Ni9In2Sb [P4/mmm], neutral vacant indium site, 48-atom cell | PBEsol+DMFT | largest lasting moment of a d shell in the paramagnet: 0.354 μB | largest instantaneous moment of a d shell: 1.029 μB
hexagonal ZnTiO3, vanadium-on-zinc substitution, 7.14% V | PBEsol+DMFT | largest lasting moment of a d shell in the paramagnet: 2.901 μB | largest instantaneous moment of a d shell: 3.004 μB
SrCrMn2F8 [Cmmm] | PBEsol+DMFT (remark: not the ground state) | largest lasting moment of a d shell in the paramagnet: 4.923 μB | largest instantaneous moment of a d shell: 4.931 μB
Zr3Ir2RhIn3 [P-62m] | PBEsol+DMFT | largest lasting moment of a d shell in the paramagnet: 0.114 μB | largest instantaneous moment of a d shell: 1.163 μB | mass enhancement of the quasiparticles: 1.052
Mn3Ga2Al2 [C2/m] | PBEsol+DMFT | largest lasting moment of a d shell in the paramagnet: 2.815 μB | largest instantaneous moment of a d shell: 3.144 μB
cubic TiS2 [Fd-3m] | PBEsol+DMFT | largest lasting moment of a d shell in the paramagnet: 0.000 μB | largest instantaneous moment of a d shell: 1.435 μB
Mn5NiS8 [I-4m2] | PBEsol+DMFT | largest lasting moment of a d shell in the paramagnet: 3.630 μB | largest instantaneous moment of a d shell: 3.798 μB
VMo3N4 [P-6m2] | PBEsol+DMFT | largest lasting moment of a d shell in the paramagnet: 0.158 μB | largest instantaneous moment of a d shell: 1.704 μB | mass enhancement of the quasiparticles: 1.160
WV2O6 [P42/mnm] | PBEsol+DMFT | largest lasting moment of a d shell in the paramagnet: 1.908 μB | largest instantaneous moment of a d shell: 2.151 μB
VPt3 [P63/mmc], (0001) surface, 8.9 Å film | PBEsol+DMFT | largest lasting moment of a d shell in the paramagnet: 1.049 μB | largest instantaneous moment of a d shell: 2.170 μB | mass enhancement of the quasiparticles: 1.478
Fe2Ni3Cu(110) slab [P4/mmm], 5.3 Å film | PBEsol+DMFT | largest lasting moment of a d shell in the paramagnet: 2.722 μB | largest instantaneous moment of a d shell: 2.871 μB
CoMnS3(010) slab [P21/m], 9.8 Å film | PBEsol+DMFT | largest lasting moment of a d shell in the paramagnet: 2.086 μB | largest instantaneous moment of a d shell: 2.654 μB
MgZr3Ru4 [C2/m] | PBEsol+DMFT | largest lasting moment of a d shell in the paramagnet: 0.037 μB | largest instantaneous moment of a d shell: 1.450 μB | mass enhancement of the quasiparticles: 1.080
Rh2PtNi [P4/mmm], iridium-on-platinum substitution, 1 in 8 | PBEsol+DMFT | largest lasting moment of a d shell in the paramagnet: 0.355 μB | largest instantaneous moment of a d shell: 1.282 μB
Sc2V2Ge2N [I4/mmm], neutral vacant scandium site, 35-atom cell | PBEsol+DMFT | largest lasting moment of a d shell in the paramagnet: 0.438 μB | largest instantaneous moment of a d shell: 1.896 μB
Cr2Cu2SbS6 [C2/m] | PBEsol+DMFT | largest lasting moment of a d shell in the paramagnet: 2.946 μB | largest instantaneous moment of a d shell: 3.196 μB
Cs2Mo3As3 [P-6m2] | PBEsol+DMFT | largest lasting moment of a d shell in the paramagnet: 0.136 μB | largest instantaneous moment of a d shell: 1.773 μB
CsFe2SbP [Cmcm] | PBEsol+DMFT | largest lasting moment of a d shell in the paramagnet: 0.780 μB | largest instantaneous moment of a d shell: 1.889 μB | mass enhancement of the quasiparticles: 1.972
Mn23C6 [Fm-3m], iron-on-manganese substitution (3-fold site), 1 in 23 | PBEsol+DMFT | largest lasting moment of a d shell in the paramagnet: 1.080 μB | largest instantaneous moment of a d shell: 2.299 μB
MoMnAs [F-43m], (110) surface, 11.9 Å film | PBEsol+DMFT | largest lasting moment of a d shell in the paramagnet: 2.838 μB | largest instantaneous moment of a d shell: 3.265 μB
CaV2O5 [P21/m], hafnium-on-calcium substitution, 1 in 4 | PBEsol+DMFT | largest lasting moment of a d shell in the paramagnet: 1.435 μB | largest instantaneous moment of a d shell: 1.871 μB
BaSrCoWO6 [F-43m], neutral vacant strontium site, 40-atom cell | PBEsol+DMFT (remark: not the ground state; doubtful: the run may have ended in a false, metastable or unconverged electronic or spin state) | largest lasting moment of a d shell in the paramagnet: 3.760 μB | largest instantaneous moment of a d shell: 3.794 μB
V7Ge [Pm-3] | PBEsol+DMFT | largest lasting moment of a d shell in the paramagnet: 0.218 μB | largest instantaneous moment of a d shell: 1.902 μB
KCrS2 [R3m] | PBEsol+DMFT | largest lasting moment of a d shell in the paramagnet: 3.144 μB | largest instantaneous moment of a d shell: 3.345 μB